Simulation summary

With r2SCAN+rVV10, we obtain for Ba6 F1 Ga2 N1 (Fm-3m, #225) a σ_abs/V for a small spherical nanoparticle in water at λ = 400–700 nm of 25 μm²/μm³ and a σ_abs/V for a small spherical nanoparticle in water at λ = 700–1350 nm of 10 μm²/μm³. Calculations on C1 Co1 Sc2 Zn1 (P4/mmm, #123) with r2SCAN meta-GGA yield a σ_abs/V for a small spherical nanoparticle in water at λ = 400–700 nm of 14 μm²/μm³ and a σ_abs/V for a small spherical nanoparticle in water at λ = 700–1350 nm of 7.8 μm²/μm³.